silver zinc aluminum sulfide AgZn2AlS4 (I-4) by r2SCAN -> ρ 4.01 g/cm³, energy relative to competing phases 24 meV per atom, atomisation energy per atom 3.58 eV atom⁻¹
palladium telluride Pd3Te4 (C2/m), (20-1) slab by r2SCAN+rVV10 -> WF 4.9 eV
α-Hg (R-3m) by vdW-DF-cx -> E_form 0.0 eV atom⁻¹
Sc-In-Bi compound Sc5In2Bi2 (Cmce) by r2SCAN+rVV10 (remark: the magnetic order is undecided) -> maximum local magnetic moment 0.15 Bohr magnetons, saturation magnetic polarisation J_s 0.04 T, modulus of the electron spin polarization P(E_F) 27 %, energy by which FM order is favored over the best competing order 1 meV per magnetic atom
barium indium telluride BaIn2Te4 (Cccm), (023) slab by r2SCAN -> surface energy 0.3 J/m^2
barium palladium sulfide BaPd2S4 (P21/m), (20-1) slab by r2SCAN -> surface energy 0.4 J/m^2
hafnium niobium nitride Hf3NbN4 (R-3m) by r2SCAN -> square root of the Fermi-surface average of v_F² 8.73 10⁵ m/s, ω_p (E ∥ a) 8.22 eV, plasma energy along the b direction 8.22 eV, plasma frequency ω_p along c 5.87 eV
Ti-Zn-Sn compound Ti6ZnSn (Pm-3) by r2SCAN -> rigidity modulus 62 GPa, Young's modulus 157 GPa